When a Ru atom (bonded to 7 C, and to O of the surface) of intact adsorbed Ru(EtCp)2 on HfO2(001) (monoclinic, clean surface) (θ = 0.95 nm⁻²) is calculated with r²SCAN ΔSCF on r²SCAN+rVV10 geometries (remark: not checked against measurements; the surface is metastable, as it has a lower form; partly dissociated, with a bond stretched by over 18%; a bond of the surface opens; less sure for a transition metal in a compound), the core-level Ru 3d5/2 binding-energy shift (relative to Ru bonded to 10 C in gaseous Ru(EtCp)2) is 0.52 eV, the initial-state part of the Ru 3d5/2 shift (relative to Ru bonded to 10 C in gaseous Ru(EtCp)2) is 1.41 eV and the final-state (screening) part of the Ru 3d5/2 shift (relative to Ru bonded to 10 C in gaseous Ru(EtCp)2) is -0.89 eV.

When the band of the Si-O stretch of O bonded to Hf and Si (mixed with the Hf-O stretch of O bonded to Hf and Si; one mode per cell) at the reacting site after the step O-HfCl3* + H2 → O-HfHCl2* + HCl (earlier: HfCl4 binds at O-H and loses Cl as HCl) on α-cristobalite SiO2(101) with 4.9 single silanols per nm² (1.6 nm² cell) is calculated with r²SCAN+rVV10 (remark: such values missed their lab check in r2SCAN+rVV10; the product may have lower forms), the harmonic vibrational frequency is 1029 cm⁻¹ and the harmonic freq. (deuterated, H → D) is 1032 cm⁻¹.